Computed values

Calculations on PaHBr2 (P63/mmc) with r2SCAN+rVV10 yield a charge-current spin polarization Pj of 100 %.